First-principles data

formula; functional; valence offset (film less substrate) [eV]; conduction offset (film less substrate) [eV]
SnS2(0001) on a Ge2Sb2Te5(0001) substrate; r2SCAN+rVV10 with HSE06 band edges; -2.08; -0.132
Fm-3m LiCl(100) on Fd-3m C(100); r2SCAN+rVV10 with HSE06 band edges; -1.57; 1.02
ZnGa2O4(100) on a MgO(100) substrate; r2SCAN+rVV10 with HSE06 band edges; -1.95; -4.23
Rb2O(110) on a ScVO4(101) substrate; r2SCAN+rVV10 with HSE06 band edges; 2.60; 1.21
Pnma NaMgF3(001) on P-62m CaP(10-10); r2SCAN+rVV10 with HSE06 band edges; -6.46; 2.12
CaTiO3(100) on a cubic ZnS(110) substrate; r2SCAN+rVV10 with HSE06 band edges; -2.32; -1.80
CaZrO3(010) on a LaSF(001) substrate; r2SCAN+rVV10 with HSE06 band edges; -1.38; 1.89
NaI(100) on an In2O3(100) substrate; r2SCAN+rVV10 with HSE06 band edges; 1.49; 3.35